compound  symmetry  case  functional  remark  result
trigonal Zn<sub>2</sub>SeTe  #156  +3% biaxial strain in the (0001) plane, other dimensions held  Stillinger-Weber (force field)  -  strain energy 23.77 meV per atom; half-trace of the in-plane stress tensor (compression negative) 4.468 GPa
Sn5SSe4  R-3m  -1% biaxial strain in the (0001) plane  DFT-PBEsol  -  strain energy 1.348 meV per atom; half-trace of the in-plane stress tensor (compression negative) -0.809 GPa
trigonal Ti<sub>2</sub>Si<sub>3</sub>C<sub>5</sub>  #156  +1% uniaxial strain along [0001], other dimensions held  DFT-r2SCAN  doubtful: it includes the strain energy of another functional's geometry  strain energy 0.004 meV per atom
hexagonal HfSiC<sub>2</sub>  #186  -1.5% uniaxial strain along [11-20]  CHGNet 0.3.0 (machine-learned potential)  -  strain energy 1.647 meV per atom; σ<sub>uniaxial</sub> (tensile > 0) -3.061 GPa
Ruddlesden-Popper Sr2ZrO4  I4/mmm  -2.4% uniaxial strain along [001]  rigid-ion Morse (force field)  -  strain energy 5.881 meV per atom; σ<sub>uniaxial</sub> (tensile > 0) -5.075 GPa
trigonal Pb<sub>3</sub>S<sub>2</sub>Se  #164  +1.5% uniaxial strain along [0001]  DFT-PBE  -  strain energy 0.961 meV per atom; σ<sub>uniaxial</sub> (tensile > 0) 0.777 GPa
3C-SiC  -  +2.25% biaxial strain in the (110) plane, other dimensions held  PBE+D3(BJ)  -  strain energy 18.32 meV per atom; half-trace of the in-plane stress tensor (compression negative) 12.15 GPa
orthorhombic PbSiGe<sub>2</sub>  #25  +1.5% uniaxial strain along [100]  PET-OMAD-S (machine-learned potential)  -  strain energy 1.186 meV per atom; σ<sub>uniaxial</sub> (tensile > 0) 1.020 GPa
trigonal SnSi<sub>5</sub>C<sub>6</sub>  #156  -1% uniaxial strain along [1-100]  MACE-MPA-0 (machine-learned potential)  -  strain energy 1.252 meV per atom; σ<sub>uniaxial</sub> (tensile > 0) -3.493 GPa
tetragonal HfZrNb<sub>2</sub>O<sub>8</sub>  #115  +2% biaxial strain in the (001) plane  DFT-PBE  -  strain energy 14.59 meV per atom; half-trace of the in-plane stress tensor (compression negative) 10.63 GPa
monoclinic MgZn<sub>3</sub>O<sub>4</sub>  #6  +0.75% shear strain between [001] and [100]  CHGNet 0.3.0 (machine-learned potential)  -  strain energy 0.074 meV per atom; shearing stress 0.256 GPa
orthorhombic Pt<sub>2</sub>GeSi  #31  +2% biaxial strain in the (010) plane, other dimensions held  DFT-PBE  doubtful: it includes the strain energy of another functional's geometry  strain energy -9.727 meV per atom
rhombohedral Co<sub>4</sub>GeSi<sub>3</sub>  #146  -3.6% biaxial strain in the (10-10) plane, other dimensions held  MACE-MPA-0 (machine-learned potential)  -  strain energy 57.99 meV per atom; half-trace of the in-plane stress tensor (compression negative) -25.63 GPa
CoNi3Si8  C2/m  +0.75% biaxial strain in the (010) plane  MACE-MPA-0 (machine-learned potential)  -  strain energy 1.202 meV per atom; half-trace of the in-plane stress tensor (compression negative) 1.899 GPa
trigonal MgZn<sub>2</sub>O<sub>3</sub>  #156  +1.5% biaxial strain in the (0001) plane  vdW-DF-cx  -  strain energy 3.567 meV per atom; half-trace of the in-plane stress tensor (compression negative) 3.216 GPa
orthorhombic NbWSi<sub>4</sub>  #38  +1.2% biaxial strain in the (010) plane  DFT-PBEsol  doubtful  strain energy 3.926 meV per atom
tetragonal RbKCl<sub>2</sub>  #123  -1.6% uniaxial strain along [001]  DFT-PBE  -  strain energy 1.176 meV per atom; σ<sub>uniaxial</sub> (tensile > 0) -0.696 GPa
4H-ZnS  #186  -4.5% biaxial strain in the (0001) plane, other dimensions held  PET-MAD-S 1.6+D3(BJ) (machine-learned potential)  -  strain energy 49.86 meV per atom; half-trace of the in-plane stress tensor (compression negative) -10.13 GPa
triclinic Ga<sub>3</sub>Al<sub>3</sub>AsP<sub>5</sub>  #1  +4.5% shear strain between [100] and [001]  PET-OMat-S (machine-learned potential)  -  strain energy 7.938 meV per atom; shearing stress 2.660 GPa
hexagonal CaAgAs  #189  -0.8% biaxial strain in the (0001) plane  PBE+D3(BJ)  -  strain energy 1.103 meV per atom; half-trace of the in-plane stress tensor (compression negative) -1.076 GPa
monoclinic Ga<sub>4</sub>Al<sub>2</sub>SbPAs<sub>4</sub>  #5  -1% biaxial strain in the (001) plane  PET-MAD-S 1.6+D3(BJ) (machine-learned potential)  -  strain energy 1.537 meV per atom; half-trace of the in-plane stress tensor (compression negative) -1.084 GPa
orthorhombic Ag<sub>5</sub>CuSn<sub>2</sub>  #25  -3% biaxial strain in the (100) plane, other dimensions held  DFT-PBE  doubtful  strain energy 20.50 meV per atom
WZ InAs  -  +1% biaxial strain in the (0001) plane  DFT-PBEsol  -  strain energy 1.803 meV per atom; half-trace of the in-plane stress tensor (compression negative) 1.137 GPa
trigonal Sc<sub>2</sub>VN<sub>3</sub>  #164  +3.6% uniaxial strain along [11-20], other dimensions held  PET-OMAD-S (machine-learned potential)  -  strain energy 17.39 meV per atom; σ<sub>uniaxial</sub> (tensile > 0) 15.04 GPa